{"formula": "loss of one H atom from adsorbed HCHO to the Mo(110) surface, leaving HCO* and H*, at a bromine precoverage of 6.2 atoms per nm²", "case": "1.12 nm² cell", "xc": "harmonic transition-state theory on rev-vdW-DF2", "remark": "this method missed its lab check on clean surfaces' barriers", "log10 k_fwd (s⁻¹) at 200 °C": 10.7, "log10 k_fwd (s⁻¹) at 300 °C": 11.1, "log10 k_fwd (s⁻¹) at 400 °C": 11.4, "log10 of the backward rate constant in site⁻¹ s⁻¹ at 300 °C and unit coverages": 4.2}